Computed values

compound; space group; system; functional; remark; result
trigonal SnSi2Ge3; P3m1; ε_[0001] = -1%, uniaxial; GFN1-xTB (tight binding); without LO-TO splitting; maximum zone-center phonon frequency (no LO-TO splitting) 356 cm-1
monoclinic SnReS4; P2/m; -; DFT-LDA; -; N(E) within ~0.2 eV of EF 0.637 states/eV per atom
BaAg2Pb; R-3m; -3% uniaxial strain along [0001]; GGA-PBEsol; -; "lattice parameter a 4.941 Å; c 16.01 Å; crystal density 8.247 g/cm³; ⟨dNN⟩ 3.007 Å; shortest Ba–neighbor distance in the first coordination shell 3.276 Å; d_max from Ba to its first coordination shell 3.906 Å"
Cs2NaScF6; Fm-3m; on the lattice of Cs2NaMnF6; GGA-PBEsol; -; calculated minimum direct band gap 7.027 eV
tetragonal CaLa3In4; I4mm; -; GGA-PBE; -; ΔHf -0.5 eV per atom
Sn2STe; Cm; -; MACE-MPA-0 (machine-learned potential); -; mean atomic volume 29 Å³ per atom
rhombohedral Au4GaPb; R3; -; RPBE; -; N(E) within ~0.2 eV of EF 0.355 states/eV per atom
orthorhombic PbSi4CGe4; Imm2; -; MACE-MPA-0 (machine-learned potential); -; "G_VRH 27.30 GPa; Hill-averaged Young's modulus 72.50 GPa; Poisson's ratio (Voigt–Reuss–Hill average) 0.328; speed of sound (longitudinal, polycrystalline) 4.653 km s⁻¹; transverse wave speed cT in a polycrystalline solid 2.354 km s⁻¹; elastic-constant Debye temperature TD 284.9 K"